First-principles data

Crystal & Space group & Functional & Result \\
\hline
Sr$_2$MgIrO$_6$ & I4/m & r2SCAN meta-GGA & magnitude of the Mg quadrupole coupling constant 0.622 MHz; frequency of the uppermost Mg NQR line 0.187 MHz \\
K3PuO4(OH)2·2H2O & P21/c & r2SCAN meta-GGA & elastic stiffness constant C$_{11}$ 70.7 GPa; elastic stiffness constant C$_{12}$ 18.0 GPa; elastic stiffness constant C$_{13}$ 36.7 GPa; elastic stiffness constant C$_{22}$ 58.7 GPa; elastic stiffness constant C$_{23}$ 11.2 GPa; elastic stiffness constant C$_{33}$ 58.3 GPa \\
NdPtAl & Pnma & r2SCAN meta-GGA & plasma energy ħω_p 3.22 eV; Fermi velocity v$_F$ (rms) 3.69 ×10⁵ m/s; ρ·λ 20.0 ×10⁻¹⁶ Ω m²; ω$_p$,min 2.59 eV; maximum plasma frequency 3.62 eV; best-axis ρλ 17.3 ×10⁻¹⁶ Ω m² \\
K$_3$(SeO$_4$)F & I4/mcm & r2SCAN shifted to the HSE06 gap & refractive index n (λ → ∞) 1.56; electronic contribution to the dielectric constant 2.44; index of refraction at 589 nm 1.57; long-wavelength refractive-index anisotropy 0.012; birefringence at a wavelength of 589 nm 0.012; V-number 65 \\
Na$_2$Fe$_2$Cl$_7$ & P2$_1$ & r2SCAN+U+rVV10 & average Bader volume per Na atom 9.6 Å^3; average Bader volume per Fe atom 11.9 Å^3; average Bader volume per Cl atom 34.0 Å^3 \\
LaCr$_3$Ti$_4$O$_{12}$ & Im-3 & r2SCAN+U & partial DOS of La 5d states at E$_F$ per eV and La atom 0.015; partial DOS of La 4f states at E$_F$ per eV and La atom 0.034; partial DOS of Cr 3d states at E$_F$ per eV and Cr atom 0.036; partial DOS of Ti 3d states at E$_F$ per eV and Ti atom 0.62; partial DOS of O 2p states at E$_F$ per eV and O atom 0.028 \\
NaTlAu$_2$Te$_2$ & P-3m1 & r2SCAN+rVV10 & electronic density of states at the Fermi level N(E$_F$) 0.032 per eV per atom \\
Sc$_7$Cl$_{12}$ & R3 & r2SCAN meta-GGA & Bader partial charge averaged over Sc sites 1.34 e; Bader partial charge averaged over Cl sites -0.78 e \\